{"formula": "aqueous-phase H₃PO₄ attack cleaving the Ta–N linkage of the TaO(OH)₂-NHTaO(OH)₂ cluster representing an oxidized tantalum nitride surface", "case": "3 extra explicit H2O, [etchant] = 1 M, incoming ligand coordinates to the metal first", "xc": "ωB97M-V/SMD//B3LYP-D4", "remark": "this method missed its lab check; includes the metal's uptake of water; the metal may hold too few waters; forms with a further bridge, which can be much lower, were left out", "complexation free energy at 25 °C (reactant complex minus separated reactants) [kJ/mol]": -106.0, "G(TS1) − G(separated reactants) for Ta–O formation at 25 °C [kJ/mol]": -98.9, "free energy of intermediate 1 (bond not yet cleaved, new ligand other than water bound to the metal) at 25 °C with respect to the separated reactants [kJ/mol]": -149.0, "ΔG of TS2 vs. separated reactants (Ta–O formation, 25 °C) [kJ/mol]": -122.3, "G(INT2) − G(separated reactants) at 25 °C (bond intact, new non-aqua ligand on the metal) [kJ/mol]": -155.2, "relative free energy of the product complex (PC) at 25 °C, with the sum of the isolated reactants set to zero [kJ/mol]": -184.0}
{"formula": "argutite (germanium dioxide)", "case": "Pd_Ge, charge -1, spin 1/2, about C2h symmetry, nucleus: O with 3 Ge at 1.84 to 1.90 Å, 4.4 Å from the atom with the most spin, mean of 2 alike", "xc": "PBEsol on HSE06 geometries", "¹⁷O isotropic hyperfine coupling constant [MHz]": -26.5, "¹⁷O anisotropic hfi parameter (A∥ − a)/2 [MHz]": -2.36, "¹⁷O NQCC [MHz]": 7.41, "site spin magnetisation (Voronoi-cell integration) [electrons]": 0.016}
{"formula": "p(2×2) asymmetric-dimer phase of clean Si₀.₅Ge₀.₅(100)", "case": "surface Ge atom (bonded to 3 Si, and to Hf of the adsorbate; 0.3 Å below the adsorbate-free surface's top heavy atom) beside intact adsorbed Hf(NMe2)4, adsorption density 0.82 nm⁻²", "xc": "PBEsol ΔSCF on r2SCAN+rVV10 geometries", "remark": "its lab check passed, but had no case like this; one random arrangement of the alloy; a 3p hole stands in for the 3d one; a bond of the surface opens", "Ge 3d5/2 binding energy (referenced to the vacuum level of the adsorbate-free surface, calibrated to one measured line) [eV]": 33.32, "ΔBE(Ge 3d5/2) vs. the substrate peak [eV]": -0.61}
{"formula": "amorphous indium zinc oxide with an atomic In:Zn ratio of 2:1", "case": "In atom (with a share of the trapped electrons; neighbours O at 2.14, 2.21, 2.22 and 2.32 Å; nearest metal In at 2.97 Å; 3.24 Å from the defect) at interstitial H (charge -1; as a hydroxyl; nearest metals Zn at 2.5 Å, Zn at 2.6 Å, In at 2.7 Å, In at 2.8 Å and In at 2.9 Å)", "xc": "LAK on r2SCAN geometries", "remark": "such values missed their lab check, which had only other elements; a learned potential made the glass; metals trap two of the electrons, and in HSE06 such forms are almost never as stable as charge +1; includes a lasting rearrangement of the glass", "quadrupole coupling constant C_Q of ¹¹⁵In [MHz]": -212, "EFG asymmetry parameter η": 0.64}
{"formula": "reaction Ru(hfac)2(CO)2* → Ru(CF3C(O)CC(CF3)O)(hfac)(CO)2* + H* on Ru(0001) precovered with 23.9 B per nm²", "case": "1.59 nm² cell, hfac: hexafluoroacetylacetonate", "xc": "rev-vdW-DF2", "remark": "this method missed its lab check on clean surfaces' barriers; the barrier may be too high, as the path starts above the reactants' lowest state; the search may have missed a lower arrangement of the layer", "Ea from the adsorbed reactant [eV]": 1.35, "apparent activation barrier, referenced to the gas-phase reactant [eV]": 0.16}
{"formula": "amorphous indium gallium oxide with an atomic In:Ga ratio of 1:2", "case": "O atom (neighbours Ga at 1.82 Å (which has 4 O), In at 2.06 Å (5 O), In at 2.12 Å (6 O)), defect-free, melt-quenched sample 6", "xc": "r2SCAN ΔSCF", "remark": "not checked against measurements; a learned potential made the glass", "O 1s BE shift vs. mean O BE of the defect-free film [eV]": -0.20}
{"formula": "amorphous 1:2:1 indium-gallium-zinc oxide", "case": "Ga atom (bonded to 5 O; 3.73 Å from the defect) at interstitial H (charge -1; as H on metal; nearest metals In at 1.7 Å, Ga at 1.8 Å, Ga at 2.5 Å, Zn at 3.1 Å and Ga at 3.4 Å)", "xc": "r2SCAN meta-GGA", "remark": "such values missed their lab check; a learned potential made the glass; usually not the lowest form at this charge; includes a lasting rearrangement of the glass", "⁷¹Ga NMR quadrupolar coupling parameter C_Q [MHz]": 10.2, "EFG asymmetry parameter η": 0.03}
{"formula": "Al(CH₃)₂Cl* dissociation to Al(CH₃)Cl* + CH₃* on Rh-precovered RhAl(110) (Al/Rh termination, 15.8 Rh adatoms nm⁻²)", "case": "surface cell area 1.01 nm²", "xc": "RPBE//rev-vdW-DF2", "remark": "no saddle, as the path falls straight to the products; the top lies below the separated reactants or products", "maximum energy along the proposed reaction path, relative to the gas-phase reactant [eV]": -1.18}
{"formula": "the aqueous cleavage of the Cd-Te bond of Cd(OH)(H2O)2-TeH (a cluster model of CdTe) by OH⁻", "case": "3 further explicit waters, etchant at 1 mol/L, hydrolysis", "xc": "r2SCAN-D4/SMD//B3LYP-D4", "remark": "this method missed its lab check; a structure keeps a stray imaginary mode; includes the metal's uptake of water; the metal may hold too few waters", "complexation free energy at 25 °C (reactant complex minus separated reactants) [kJ/mol]": -27.9, "G(TS) − ΣG(isolated reactants) for Cd–Te bond cleavage at 25 °C [kJ/mol]": 32.4, "relative free energy of the product complex (PC) at 25 °C, with the sum of the isolated reactants set to zero [kJ/mol]": 28.2}
{"formula": "Rh(MeCp)(chd) adsorbed on Rh(111) precovered with 7.6 O per nm²", "case": "1.57 nm² cell, chd: 1,3-cyclohexadiene", "xc": "rev-vdW-DF2", "remark": "includes a transfer of charge that depends on the cell, and is probably overstated; the layer has a lower arrangement that the search missed; the search may have missed a lower arrangement of the layer", "length of the longest Rh-C bond within the adsorbed species [Å]": 2.25, "maximum C–C bond distance in the adsorbate [Å]": 1.54}
{"formula": "missing O atom near the interface of amorphous La₂O₃ with amorphous HfO₂", "case": "0.5 Å from interface 1 in a-HfO₂, coordinated by 2 Hf and 2 La, EF at the a-La₂O₃ VBM, chemical potential referenced to O₂ molecules", "xc": "HSE06 hybrid DFT", "remark": "one site in one model; a lower structure may be missing; not checked against measurements", "ΔHf (q = +2) [eV]": -0.95}
{"formula": "4H-SiC", "sg": "P63mc", "case": "B on Si's site next to S on C's site, in its lowest form at each charge", "xc": "HSE06 hybrid DFT", "remark": "not checked against measurements", "change in defect formation energy at -1.5% volumetric strain under hydrostatic deformation, charge state +1, Fermi level at the VBM [meV]": 48, "change in defect formation energy at +1.5% volumetric strain under hydrostatic deformation, charge state +1, Fermi level at the VBM [meV]": -49, "strain-induced shift in formation energy under -2% in-plane biaxial strain on (001), q = +1, EF = E_VBM [meV]": 209, "strain-induced shift in formation energy under +2% in-plane biaxial strain on (001), q = +1, EF = E_VBM [meV]": -59, "E_form(ε = -1%) − E_form(ε = 0), uniaxial σ ∥ [100], q = +1, EF = EV, lowest-energy orientation [meV]": 73, "E_form(ε = +1%) − E_form(ε = 0), uniaxial σ ∥ [100], q = +1, EF = EV, lowest-energy orientation [meV]": -3}
{"formula": "gaseous SiHCl2I", "case": "name: dichloroiodosilane", "xc": "binary-encounter-Bethe (BEB) theory on G0W0 levels//ωB97X-D3(BJ)", "remark": "not checked against measurements", "electron energy at the peak of the ionisation cross section [eV]": 62}
{"formula": "amorphous 3:2:1 indium-gallium-zinc oxide", "case": "O atom (neighbours In at 2.08 Å (which has 5 O), In at 2.12 Å (6 O), In at 2.15 Å (6 O), In at 2.18 Å (6 O)), quenched sample no. 8, free of defects, convolved with a 1 eV broadening function, energies calibrated on the observed peak of ZnO", "xc": "LAK with a full core hole on r2SCAN geometries", "remark": "not checked against measurements; a learned potential made the glass", "oxygen K-edge photoabsorption cross section at peak 1 of 4 [Mb]": 0.90, "X-ray absorption cross-section σ at the 2nd of 4 O K-edge peaks [Mb]": 0.81, "absolute height of the 3rd of 4 oxygen K-edge absorption peaks [Mb]": 0.82, "σ_peak (O K-edge, peak 4 of 4) [Mb]": 0.46}
{"formula": "cobalt disilicide", "sg": "Fm-3m", "case": "Feᵢ", "xc": "RPBE on r2SCAN geometries", "remark": "not checked against measurements", "heat of solution of Fe from bulk iron [eV]": -0.59}
{"formula": "molybdenum", "sg": "Im-3m", "case": "pair of substitutional Cu and S atoms on the Mo sublattice, 108-site supercell, 2.36 Å apart on lattice sites 2.73 Å apart, no shared host neighbours", "xc": "r2SCAN meta-GGA", "change in total relaxation volume on association of the two defects [Å³]": 1.4, "largest displacement among the host lattice atoms [Å]": 0.07, "QTAIM atomic charge q(Cu) [e]": -0.27, "nearest Cu–Mo separation [Å]": 2.65, "off-centre shift of copper relative to its lattice site [Å]": 0.12, "QTAIM atomic charge q(S) [e]": -0.98}
{"formula": "reaction Ni(iPr-dad)2* → Ni(CH3CH(CH3)NCHCHNC(CH3)CH3)(iPr-dad)* + H* on Al/Ni-terminated NiAl(110) precovered with 4.9 C2H5 per nm²", "case": "1.64 nm² cell, iPr-dad: 1,4-diisopropyl-1,4-diazabutadiene", "xc": "harmonic transition-state theory on RPBE//rev-vdW-DF2", "remark": "the barrier may be too high, as the path starts above the reactants' lowest state; may be too fast, as any rise to the separated fragments isn't counted", "log₁₀ of the reaction probability per gas-surface collision at 300 °C, without blocking by the layer": -35.4}
{"formula": "surface reaction CHC(O)O_ads → CO₂_ads + CH_ads over Pt(111)", "xc": "rev-vdW-DF2", "remark": "this method missed its lab check", "Ea from the adsorbed reactant [eV]": 0.70}
{"formula": "aluminum nitride", "case": "Hf_Al-Sc_Al, charge -1, spin 1, about Cs symmetry, nucleus: Al with 4 N at 1.87 to 1.92 Å, 4.63 Å from the atom with the most spin", "xc": "r2SCAN on HSE06 geometries", "site spin magnetisation (Voronoi-cell integration) [electrons]": 0.010}
{"formula": "wurtzite GaN with Fe on 16.7% of the cation sites", "case": "stress-free, one quasi-random Ga40Fe8N48 cell", "xc": "r2SCAN+rVV10", "remark": "not checked against measurements; an electronic state is unsure", "static dielectric constant perpendicular to c at fixed strain": 10.50, "εzz (static, z ∥ c) at constant strain": 11.70}
{"formula": "ordered GeSe₀.₂₅S₀.₇₅", "sg": "P-1", "case": "Al_Ge, alloy with ordered site occupancy, 2i crystallographic site with 3 adjacent sulfur atoms, 2.44 Å away on average", "xc": "HSE06 hybrid DFT", "remark": "a charge may not be stable; not checked against measurements", "ZPL position for hole capture by a center of charge -1 [eV]": 0.82, "Franck–Condon shift for hole capture at charge -1 [eV]": 0.53, "average phonon energy ⟨ħω⟩ for hole trapping at a defect of charge -1 [meV]": 19, "lower-bound estimate of the Huang–Rhys parameter S for hole trapping in charge state -1": 27.2, "classical hole capture barrier from the configuration coordinate diagram (initial charge -1) [eV]": 0.04}
{"formula": "amorphous In-Zn oxide (In:Zn = 5:1)", "case": "O atom (bonded to 2 In and 2 Zn; 2.67 Å from the defect) at interstitial H (charge -1; as H on metal; nearest metals In at 1.9 Å, In at 1.9 Å, In at 3.1 Å, In at 3.3 Å and Zn at 3.4 Å)", "xc": "r2SCAN meta-GGA", "remark": "such values missed their lab check; a learned potential made the glass; usually not the lowest form at this charge", "¹⁷O quadrupolar coupling constant C_Q [MHz]": -2.39, "EFG asymmetry parameter η": 0.75}
{"formula": "interstitial O atom in the vicinity of the a-ZrO₂/a-Al₂O₃ interface", "case": "d = 4.3 Å into a-ZrO₂ (interface 1), coordination 1 O + 2 Zr for charge +2 and 3 Zr for charge -2", "xc": "HSE06 hybrid DFT", "remark": "one site in one model; its depth differs with its charge; this method missed its lab check", "effective electron correlation energy, U_eff, of the defect in charge state 0 [eV]": 1.60, "effective electron correlation energy, U_eff, of the defect in charge state -1 [eV]": -1.07}
{"formula": "interstitial Cl in amorphous Ga-Zn oxide (Ga:Zn = 1:2)", "case": "mean over sites", "xc": "r2SCAN meta-GGA", "remark": "a learned potential made the glass; not checked against measurements; a lower hop is often missed; one hop doesn't show how mobile it is", "smallest single-hop migration energy barrier for Cl at charge -1 [eV]": 0.85}